compound, theory, remark, harmonic heat capacity (500 K) [J/(g K)], harmonic heat capacity (600 K) [J/(g K)]
amorphous Sn66Mg25Si9 oxide, r2SCAN+rVV10, a learned potential made the glass, 0.525, 0.545